Simulation summary

* Hf2ZrC2N in P3m1, no. 156, +1.2% (0001) biaxial strain: SCAN density of states within about 0.2 eV of the Fermi level 0.161 states/eV per atom
* lithium copper zirconium sulfide LiCuZr4S8 in F-43m, no. 216: r²SCAN (remark: doubtful) density of states within about 0.4 eV of the Fermi level 0.376 states/eV per atom
* Sr2VGe2O8 in P4bm, no. 100: PBE+U magnetic moment 0.08 μB/atom
* IrCo intermetallic in R-3m, no. 166, ε_[11-20] = +1.6%, uniaxial: AM05 (remark: not the ground state) density of states within about 0.2 eV of the Fermi level 1.386 states/eV per atom, mean Fermi velocity 3.966 10⁵ m/s, spin polarisation near the Fermi level -7.21 %, largest spin moment on one atom 1.327 μB, energy relative to the unstrained cell 4.647 meV/atom, uniaxial stress, positive in tension 7.393 GPa
* cesium manganese sulfide Cs2MnS2 in Ibam, no. 72, ε_[001] = -0.75%, uniaxial: GGA-PBEsol magnetic moment 1.00 μB/atom
* ordered W0.5Mo0.5S2, nanosheet, in the WMoSe4 lattice: GGA-PBE electron affinity 4.84 eV
* tungsten sulfide WS2, nanosheet: GGA-PBE ionization potential 5.71 eV
* ordered Hf0.5Zr0.5O2 in Cmmm, no. 65, at a pressure of 12 GPa: HSE06@PBE theoretical smallest direct gap 5.834 eV